Relaxed structures from a DFT study of the etch step (*C)2(*CH)CH + HF(g) → (*C)2CHF + *CH2 (HF breaking the C-C dimer bond) on diamond(100)-(2×1), with one H on each dimer atom

They can include metastable forms, forms that only their symmetry keeps from distorting, and reference structures, such as a clean host or a free molecule. Many lattices were held, and may come from another functional. Learned potentials proposed many of the starting structures, and made any amorphous part.

A slab (128 C, 1 F and 33 H atoms), relaxed in r2SCAN+rVV10 with the first 64 atoms held:
162
Lattice="10.0616 0 0 0 10.0616 0 0 0 22.5" pbc="T T F"
H 0 0.053 6
H 2.515 0.054 6
H 5.031 0.055 6
H 7.546 0.054 6
H 0 2.539 6.028
H 2.516 2.54 6.028
H 5.031 2.541 6.029
H 7.546 2.54 6.028
H 0 5.085 6
H 2.516 5.085 6
H 5.031 5.085 6.001
H 7.546 5.085 6
H 0 7.57 6.028
H 2.517 7.57 6.029
H 5.031 7.57 6.028
H 7.544 7.57 6.029
C 0 0.473 7.012
C 2.515 0.473 7.012
C 5.031 0.474 7.012
C 7.546 0.473 7.012
C 0 2.096 7.029
C 2.515 2.097 7.029
C 5.031 2.097 7.03
C 7.546 2.097 7.029
C 0 5.504 7.012
C 2.515 5.504 7.012
C 5.031 5.504 7.012
C 7.546 5.504 7.012
C 0 7.127 7.03
C 2.516 7.127 7.03
C 5.031 7.127 7.029
C 7.546 7.127 7.03
C 1.258 0.11 7.818
C 3.773 0.11 7.818
C 6.288 0.11 7.818
C 8.804 0.11 7.818
C 1.258 2.446 7.843
C 3.773 2.446 7.844
C 6.289 2.446 7.844
C 8.804 2.446 7.843
C 1.258 5.141 7.818
C 3.773 5.141 7.819
C 6.288 5.141 7.819
C 8.804 5.141 7.818
C 1.258 7.477 7.843
C 3.774 7.477 7.843
C 6.288 7.477 7.843
C 8.804 7.477 7.843
C 1.258 3.808 8.638
C 3.773 3.808 8.638
C 6.289 3.808 8.638
C 8.804 3.808 8.638
C 1.258 8.839 8.638
C 3.773 8.839 8.638
C 6.288 8.839 8.638
C 8.804 8.839 8.638
C 1.258 1.258 8.823
C 3.773 1.258 8.823
C 6.288 1.258 8.823
C 8.804 1.258 8.823
C 1.258 6.289 8.823
C 3.773 6.289 8.824
C 6.288 6.289 8.824
C 8.804 6.289 8.823
C 0 3.809 9.563
C 2.515 3.809 9.563
C 5.031 3.809 9.563
C 7.546 3.809 9.563
C 0 8.84 9.563
C 2.516 8.84 9.563
C 5.031 8.84 9.563
C 7.546 8.84 9.562
C 0 1.262 9.675
C 2.515 1.261 9.675
C 5.031 1.262 9.675
C 7.546 1.261 9.675
C 0 6.292 9.675
C 2.516 6.292 9.675
C 5.031 6.292 9.675
C 7.546 6.292 9.674
C 0 2.556 10.456
C 2.515 2.557 10.456
C 5.031 2.556 10.456
C 7.546 2.556 10.456
C 0 7.587 10.456
C 2.516 7.587 10.456
C 5.03 7.587 10.455
C 7.546 7.587 10.455
C 0 0.009 10.568
C 2.515 0.009 10.568
C 5.031 0.009 10.568
C 7.546 0.009 10.568
C 0 5.039 10.567
C 2.515 5.04 10.568
C 5.03 5.039 10.568
C 7.546 5.039 10.567
C 1.258 2.559 11.308
C 3.773 2.559 11.308
C 6.288 2.559 11.308
C 8.804 2.559 11.308
C 1.258 7.59 11.307
C 3.773 7.59 11.307
C 6.288 7.59 11.306
C 8.804 7.59 11.307
C 1.258 0.01 11.494
C 3.773 0.01 11.493
C 6.289 0.01 11.493
C 8.804 0.01 11.493
C 1.258 5.04 11.493
C 3.773 5.04 11.493
C 6.288 5.04 11.492
C 8.804 5.039 11.492
C 1.258 1.372 12.289
C 3.773 1.372 12.289
C 6.288 1.372 12.289
C 8.804 1.372 12.29
C 1.258 3.708 12.313
C 3.773 3.708 12.313
C 6.288 3.708 12.313
C 8.804 3.708 12.312
C 1.259 6.403 12.287
C 3.773 6.402 12.289
C 6.286 6.402 12.285
C 8.806 6.401 12.286
C 1.258 8.738 12.312
C 3.773 8.739 12.312
C 6.287 8.738 12.311
C 8.805 8.739 12.312
C 0 1.723 13.103
C 2.515 1.723 13.103
C 5.031 1.723 13.103
C 7.546 1.724 13.102
C 0 3.347 13.119
C 2.515 3.346 13.119
C 5.031 3.346 13.119
C 7.546 3.346 13.119
C 7.546 6.749 13.096
C 0.001 6.752 13.101
C 2.515 6.754 13.102
C 5.031 6.754 13.102
C 0.001 8.377 13.119
C 2.516 8.376 13.119
C 5.03 8.376 13.118
C 7.546 8.379 13.117
H 0 1.283 14.107
H 2.515 1.283 14.107
H 5.031 1.283 14.107
H 7.546 1.287 14.108
H 2.515 3.764 14.132
H 5.031 3.765 14.132
H 7.547 3.764 14.133
H 10.06 3.768 14.132
H 0.009 6.308 14.104
H 2.515 6.313 14.106
H 5.034 6.313 14.106
H 7.526 6.268 14.086
H 0.005 8.796 14.133
H 2.515 8.796 14.131
H 5.03 8.797 14.131
H 7.537 8.82 14.124
H 8.363 7.357 15.305
F 8.64 7.342 16.19

A slab (128 C, 1 F and 33 H atoms), relaxed in r2SCAN+rVV10 with the first 64 atoms held:
162
Lattice="10.0616 0 0 0 10.0616 0 0 0 22.5" pbc="T T F"
H 0 0.053 6
H 2.515 0.054 6
H 5.031 0.055 6
H 7.546 0.054 6
H 0 2.539 6.028
H 2.516 2.54 6.028
H 5.031 2.541 6.029
H 7.546 2.54 6.028
H 0 5.085 6
H 2.516 5.085 6
H 5.031 5.085 6.001
H 7.546 5.085 6
H 0 7.57 6.028
H 2.517 7.57 6.029
H 5.031 7.57 6.028
H 7.544 7.57 6.029
C 0 0.473 7.012
C 2.515 0.473 7.012
C 5.031 0.474 7.012
C 7.546 0.473 7.012
C 0 2.096 7.029
C 2.515 2.097 7.029
C 5.031 2.097 7.03
C 7.546 2.097 7.029
C 0 5.504 7.012
C 2.515 5.504 7.012
C 5.031 5.504 7.012
C 7.546 5.504 7.012
C 0 7.127 7.03
C 2.516 7.127 7.03
C 5.031 7.127 7.029
C 7.546 7.127 7.03
C 1.258 0.11 7.818
C 3.773 0.11 7.818
C 6.288 0.11 7.818
C 8.804 0.11 7.818
C 1.258 2.446 7.843
C 3.773 2.446 7.844
C 6.289 2.446 7.844
C 8.804 2.446 7.843
C 1.258 5.141 7.818
C 3.773 5.141 7.819
C 6.288 5.141 7.819
C 8.804 5.141 7.818
C 1.258 7.477 7.843
C 3.774 7.477 7.843
C 6.288 7.477 7.843
C 8.804 7.477 7.843
C 1.258 3.808 8.638
C 3.773 3.808 8.638
C 6.289 3.808 8.638
C 8.804 3.808 8.638
C 1.258 8.839 8.638
C 3.773 8.839 8.638
C 6.288 8.839 8.638
C 8.804 8.839 8.638
C 1.258 1.258 8.823
C 3.773 1.258 8.823
C 6.288 1.258 8.823
C 8.804 1.258 8.823
C 1.258 6.289 8.823
C 3.773 6.289 8.824
C 6.288 6.289 8.824
C 8.804 6.289 8.823
C 0 3.809 9.563
C 2.515 3.809 9.563
C 5.031 3.809 9.563
C 7.546 3.809 9.563
C 0 8.84 9.563
C 2.515 8.84 9.563
C 5.031 8.84 9.563
C 7.546 8.84 9.562
C 0 1.261 9.675
C 2.515 1.261 9.675
C 5.031 1.261 9.675
C 7.546 1.261 9.674
C 0 6.292 9.675
C 2.516 6.292 9.675
C 5.031 6.292 9.675
C 7.546 6.292 9.675
C 0 2.556 10.456
C 2.515 2.556 10.456
C 5.031 2.556 10.456
C 7.546 2.556 10.456
C 0.001 7.587 10.456
C 2.515 7.587 10.456
C 5.03 7.587 10.456
C 7.546 7.587 10.455
C 0 0.009 10.568
C 2.515 0.009 10.568
C 5.03 0.009 10.568
C 7.546 0.009 10.568
C 0.001 5.039 10.568
C 2.515 5.04 10.568
C 5.031 5.039 10.568
C 7.546 5.039 10.568
C 1.258 2.559 11.308
C 3.773 2.559 11.308
C 6.289 2.559 11.308
C 8.804 2.559 11.308
C 1.258 7.59 11.308
C 3.773 7.59 11.308
C 6.289 7.59 11.307
C 8.804 7.59 11.306
C 1.258 0.01 11.494
C 3.773 0.01 11.494
C 6.289 0.011 11.493
C 8.804 0.01 11.493
C 1.258 5.04 11.494
C 3.773 5.04 11.494
C 6.289 5.039 11.493
C 8.804 5.039 11.493
C 1.258 1.371 12.289
C 3.773 1.371 12.289
C 6.289 1.372 12.289
C 8.804 1.371 12.289
C 1.258 3.707 12.313
C 3.773 3.707 12.313
C 6.288 3.707 12.313
C 8.804 3.707 12.313
C 1.258 6.402 12.289
C 3.772 6.403 12.288
C 6.287 6.401 12.287
C 8.806 6.402 12.286
C 1.258 8.738 12.312
C 3.773 8.739 12.312
C 6.287 8.739 12.312
C 8.806 8.738 12.31
C 0 1.722 13.102
C 2.516 1.722 13.103
C 5.031 1.722 13.103
C 7.547 1.723 13.102
C 0.001 3.345 13.119
C 2.516 3.345 13.119
C 5.031 3.345 13.119
C 7.546 3.345 13.119
C 7.547 6.749 13.098
C 0 6.753 13.102
C 2.515 6.754 13.103
C 5.03 6.753 13.102
C 0 8.376 13.119
C 2.515 8.376 13.119
C 5.03 8.377 13.119
C 7.547 8.381 13.116
H 0.002 1.282 14.107
H 2.516 1.282 14.108
H 5.031 1.282 14.107
H 7.545 1.284 14.108
H 0.002 3.765 14.131
H 2.516 3.764 14.132
H 5.031 3.764 14.132
H 7.546 3.763 14.133
H -0.001 6.312 14.106
H 2.516 6.314 14.107
H 5.024 6.31 14.106
H 7.561 6.272 14.089
H 0.001 8.796 14.132
H 2.515 8.795 14.132
H 5.026 8.798 14.132
H 7.559 8.831 14.119
H 6.79 7.475 15.292
F 6.483 7.486 16.168

A slab (128 C, 1 F and 33 H atoms), relaxed in r2SCAN+rVV10 with the first 64 atoms held:
162
Lattice="10.0616 0 0 0 10.0616 0 0 0 22.5" pbc="T T F"
H 0 0.053 6
H 2.515 0.054 6
H 5.031 0.055 6
H 7.546 0.054 6
H 0 2.539 6.028
H 2.516 2.54 6.028
H 5.031 2.541 6.029
H 7.546 2.54 6.028
H 0 5.085 6
H 2.516 5.085 6
H 5.031 5.085 6.001
H 7.546 5.085 6
H 0 7.57 6.028
H 2.517 7.57 6.029
H 5.031 7.57 6.028
H 7.544 7.57 6.029
C 0 0.473 7.012
C 2.515 0.473 7.012
C 5.031 0.474 7.012
C 7.546 0.473 7.012
C 0 2.096 7.029
C 2.515 2.097 7.029
C 5.031 2.097 7.03
C 7.546 2.097 7.029
C 0 5.504 7.012
C 2.515 5.504 7.012
C 5.031 5.504 7.012
C 7.546 5.504 7.012
C 0 7.127 7.03
C 2.516 7.127 7.03
C 5.031 7.127 7.029
C 7.546 7.127 7.03
C 1.258 0.11 7.818
C 3.773 0.11 7.818
C 6.288 0.11 7.818
C 8.804 0.11 7.818
C 1.258 2.446 7.843
C 3.773 2.446 7.844
C 6.289 2.446 7.844
C 8.804 2.446 7.843
C 1.258 5.141 7.818
C 3.773 5.141 7.819
C 6.288 5.141 7.819
C 8.804 5.141 7.818
C 1.258 7.477 7.843
C 3.774 7.477 7.843
C 6.288 7.477 7.843
C 8.804 7.477 7.843
C 1.258 3.808 8.638
C 3.773 3.808 8.638
C 6.289 3.808 8.638
C 8.804 3.808 8.638
C 1.258 8.839 8.638
C 3.773 8.839 8.638
C 6.288 8.839 8.638
C 8.804 8.839 8.638
C 1.258 1.258 8.823
C 3.773 1.258 8.823
C 6.288 1.258 8.823
C 8.804 1.258 8.823
C 1.258 6.289 8.823
C 3.773 6.289 8.824
C 6.288 6.289 8.824
C 8.804 6.289 8.823
C 0 3.809 9.563
C 2.515 3.809 9.563
C 5.031 3.809 9.563
C 7.546 3.809 9.563
C 0 8.84 9.563
C 2.516 8.84 9.563
C 5.031 8.84 9.563
C 7.546 8.84 9.562
C 0 1.261 9.675
C 2.515 1.261 9.675
C 5.031 1.261 9.675
C 7.546 1.261 9.674
C 0 6.292 9.675
C 2.515 6.292 9.675
C 5.031 6.292 9.675
C 7.546 6.292 9.675
C 0 2.556 10.456
C 2.515 2.556 10.456
C 5.031 2.556 10.456
C 7.546 2.556 10.456
C 0 7.587 10.456
C 2.516 7.587 10.456
C 5.03 7.587 10.456
C 7.546 7.587 10.455
C 0 0.009 10.568
C 2.515 0.009 10.568
C 5.03 0.009 10.568
C 7.546 0.009 10.567
C 0 5.04 10.568
C 2.515 5.04 10.568
C 5.031 5.039 10.568
C 7.547 5.039 10.568
C 1.258 2.559 11.307
C 3.773 2.559 11.308
C 6.289 2.559 11.308
C 8.804 2.559 11.307
C 1.258 7.59 11.307
C 3.773 7.59 11.308
C 6.288 7.59 11.306
C 8.804 7.59 11.307
C 1.258 0.01 11.493
C 3.773 0.01 11.493
C 6.288 0.01 11.492
C 8.804 0.01 11.492
C 1.258 5.04 11.494
C 3.773 5.04 11.494
C 6.289 5.04 11.493
C 8.804 5.039 11.493
C 1.258 1.371 12.289
C 3.773 1.371 12.289
C 6.289 1.371 12.289
C 8.805 1.371 12.289
C 1.258 3.707 12.312
C 3.773 3.707 12.313
C 6.289 3.707 12.313
C 8.804 3.707 12.313
C 1.258 6.402 12.288
C 3.773 6.402 12.289
C 6.287 6.403 12.287
C 8.805 6.402 12.288
C 1.258 8.738 12.312
C 3.773 8.739 12.312
C 6.287 8.739 12.309
C 8.805 8.74 12.311
C 0 1.722 13.102
C 2.516 1.722 13.102
C 5.031 1.722 13.102
C 7.547 1.722 13.103
C 0.001 3.345 13.119
C 2.516 3.345 13.119
C 5.031 3.345 13.119
C 7.547 3.344 13.119
C 0.001 6.753 13.102
C 2.515 6.754 13.103
C 5.031 6.754 13.102
C 7.546 6.751 13.098
C 0.001 8.378 13.119
C 2.515 8.376 13.119
C 5.031 8.377 13.118
C 7.546 8.382 13.114
H 0.001 1.282 14.106
H 2.515 1.282 14.107
H 5.031 1.282 14.106
H 7.548 1.281 14.107
H 0.001 3.764 14.132
H 2.516 3.764 14.132
H 5.03 3.764 14.132
H 7.547 3.762 14.133
H 0.005 6.312 14.107
H 2.515 6.314 14.107
H 5.032 6.314 14.106
H 7.533 6.277 14.092
H 0.004 8.797 14.132
H 2.514 8.796 14.131
H 5.032 8.797 14.131
H 7.533 8.835 14.116
H 8.286 7.533 15.326
F 8.628 7.627 16.183

A slab (128 C, 1 F and 33 H atoms), relaxed in r2SCAN+rVV10 with the first 64 atoms held:
162
Lattice="10.0616 0 0 0 10.0616 0 0 0 22.5" pbc="T T F"
H 0 0.053 6.001
H 2.515 0.054 6
H 5.031 0.055 6
H 7.546 0.054 6
H 0 2.539 6.028
H 2.516 2.54 6.028
H 5.031 2.541 6.029
H 7.546 2.54 6.028
H 0 5.085 6
H 2.516 5.085 6
H 5.031 5.085 6.001
H 7.546 5.085 6
H 0 7.57 6.028
H 2.517 7.57 6.029
H 5.031 7.57 6.028
H 7.544 7.57 6.029
C 0 0.473 7.012
C 2.515 0.473 7.012
C 5.031 0.474 7.012
C 7.546 0.473 7.012
C 0 2.096 7.029
C 2.516 2.097 7.029
C 5.031 2.097 7.03
C 7.546 2.097 7.029
C 0 5.504 7.012
C 2.516 5.504 7.012
C 5.031 5.504 7.012
C 7.546 5.504 7.012
C 0 7.127 7.03
C 2.516 7.127 7.03
C 5.031 7.127 7.029
C 7.546 7.127 7.03
C 1.258 0.11 7.818
C 3.773 0.11 7.818
C 6.288 0.11 7.818
C 8.804 0.11 7.818
C 1.258 2.446 7.843
C 3.773 2.446 7.844
C 6.289 2.446 7.844
C 8.804 2.446 7.843
C 1.258 5.141 7.818
C 3.773 5.141 7.819
C 6.288 5.141 7.819
C 8.804 5.141 7.818
C 1.258 7.477 7.843
C 3.774 7.477 7.843
C 6.288 7.477 7.843
C 8.804 7.477 7.843
C 1.258 3.808 8.638
C 3.773 3.808 8.638
C 6.289 3.808 8.638
C 8.804 3.808 8.638
C 1.258 8.839 8.638
C 3.774 8.839 8.638
C 6.288 8.839 8.638
C 8.804 8.839 8.638
C 1.258 1.258 8.823
C 3.773 1.258 8.823
C 6.288 1.258 8.823
C 8.804 1.258 8.823
C 1.258 6.289 8.823
C 3.774 6.289 8.824
C 6.288 6.289 8.824
C 8.804 6.289 8.823
C 0.005 3.808 9.555
C 2.516 3.808 9.562
C 5.026 3.808 9.556
C 7.546 3.808 9.557
C 2.516 8.838 9.564
C 5.036 8.837 9.57
C 7.546 8.838 9.569
C 10.057 8.837 9.57
C 0.004 1.262 9.669
C 2.516 1.26 9.675
C 5.027 1.262 9.669
C 7.546 1.262 9.671
C 2.516 6.292 9.675
C 5.035 6.294 9.681
C 7.546 6.293 9.679
C 10.058 6.294 9.68
C 0.005 2.556 10.449
C 5.026 2.556 10.449
C 7.546 2.557 10.449
C 2.516 2.555 10.454
C 2.516 7.586 10.459
C 5.046 7.586 10.483
C 7.546 7.585 10.479
C 10.047 7.586 10.482
C 0.006 0.012 10.56
C 2.516 0.007 10.57
C 5.025 0.012 10.56
C 7.546 0.011 10.561
C 0.007 5.032 10.554
C 2.516 5.039 10.567
C 5.024 5.032 10.554
C 7.546 5.034 10.556
C 1.259 2.558 11.305
C 3.772 2.558 11.305
C 6.283 2.562 11.295
C 8.81 2.561 11.295
C 1.254 7.587 11.315
C 3.777 7.587 11.315
C 6.329 7.584 11.368
C 8.764 7.584 11.367
C 1.258 0.008 11.495
C 3.773 0.008 11.495
C 6.269 0.022 11.472
C 8.824 0.022 11.472
C 1.26 5.038 11.489
C 3.771 5.038 11.489
C 6.267 5.027 11.463
C 8.826 5.027 11.463
C 1.259 1.371 12.287
C 3.772 1.372 12.287
C 6.281 1.383 12.274
C 8.812 1.383 12.274
C 1.26 3.707 12.308
C 3.772 3.707 12.308
C 6.281 3.71 12.292
C 8.812 3.71 12.292
C 6.291 6.347 12.298
C 8.802 6.347 12.298
C 1.257 6.398 12.292
C 3.774 6.398 12.292
C 1.256 8.735 12.319
C 3.775 8.734 12.319
C 6.286 8.774 12.342
C 8.807 8.774 12.342
C 0.001 1.727 13.097
C 2.516 1.723 13.101
C 5.03 1.727 13.097
C 7.546 1.769 13.078
C 0 3.349 13.11
C 2.516 3.345 13.116
C 5.031 3.349 13.11
C 7.546 3.343 13.083
C 2.516 6.748 13.104
C 5.034 6.737 13.109
C 10.06 6.737 13.109
C 0.001 8.37 13.138
C 2.516 8.372 13.123
C 5.03 8.37 13.138
C 7.547 6.269 13.155
C 7.547 9 13.183
H 7.546 10.033 13.419
H 7.546 5.334 13.696
H 7.546 6.987 13.949
H 2.516 1.282 14.106
H 5.039 1.283 14.099
H 10.054 1.284 14.1
H 7.546 1.422 14.116
H 7.547 3.696 14.117
H 2.516 3.767 14.128
H 5.036 3.773 14.121
H 10.056 3.773 14.121
H 0.012 6.305 14.116
H 2.515 6.307 14.108
H 5.02 6.305 14.116
H 2.515 8.79 14.137
H 0.022 8.771 14.156
H 5.009 8.771 14.156
F 7.546 8.547 14.547
